First-principles data

[DFT-PBEsol] Ag at the Σ5 (210)[001] symmetric tilt grain boundary in bcc W, solute coverage of 1.11 nm⁻² (remark: the same calculation in r2SCAN missed its lab check): segregation energy at the most stable site, relative to the most stable site in bulk W (negative = bound) = -1.32 eV
[DFT-PBEsol] O diffusion along the coincidence interface of W(001) with TiN(001), matched at 8:9 surface cells, rotated by 45°, TiN strained by -0.2% and -0.2% (remark: the same calculation in r2SCAN missed its lab check; an idealized interface): energy change on segregation from the lowest-energy site in bulk W (negative if energetically favourable) = -3.72 eV